Simulation summary

RuH2(PF3)4(g) + 4 O3(g) -> Ru(s) + 4 POF3(g) + H2(g) + 4 O2(g) by CCSD(T) with measured sublimation enthalpies → enthalpy of reaction at 298 K -16.37 eV
reaction NiCp(NO)(g) + 11 O3(g) → Ni(s) + 5 CO2(g) + 3/2 H2(g) + NO(g) + 11 O2(g) + H2O(g) by ωB97M(2) with measured sublimation enthalpies (remark: the same calculation in ωB97M-V missed its lab check) → enthalpy of reaction at 298 K -43.02 eV
the reaction 1/2 [ScBr3]2(g) + 4 SiH4(g) → ScSi(s) + 3 SiH3Br(g) + 7/2 H2(g) by CCSD(T) with measured sublimation enthalpies and rev-vdW-DF2's formation energy of the solid → enthalpy of reaction at 298 K 1.24 eV
reaction Rh(CH2CHCH2)3(g) + Al(CH3)3(g) → RhAl(s) + 5/2 CH3CHCH2(g) + 9/4 C2H4(g) by ωB97M-V with measured sublimation enthalpies and rev-vdW-DF2's formation energy of the solid (remark: this method missed its lab check) → enthalpy of reaction at 298 K -2.75 eV